Formula & Space group & System & Theory & Remark & Work function φ [eV] \\
\hline
HfNb2VC4 & I4/mmm & (100) surface, 11.1 Å film & rev-vdW-DF2 & - & 4.06 \\
ZrTiPd2 & - & thin (110)-oriented layer, ≈13-Å-thick layer, indices in the ordered crystal's lattice basis & PBEsol & - & 3.92 \\
(010) HfTa2MoC4 surface & C2/m, no. 12 & d_slab = 7.9 Å & HSE06 & - & 3.69 \\
ZrGe3 & Cmcm & (001) surface, 5.7 Å film & r²SCAN+SOC & - & 4.45 \\
Zr2TiS3Se3 & - & Sc-for-Zr substitution (Sc_Zr) (next to 3 S and 3 Se) in a sheet, substituted fraction x = 1/6 & TM & doubtful & 6.23 \\
TiVFeCo & F-43m & (110) surface, 8.2 Å film & BEEF-vdW & - & 4.57 \\
(11-20) Nb4SnC2S surface & P-6m2, no. 187 & d_slab = 8.1 Å & r²SCAN+SOC & - & 3.91 \\
(10-10) SrIrZn2 surface & P6_3/mmc, no. 194 & d_slab = 11.2 Å & HSE06 & - & 3.15 \\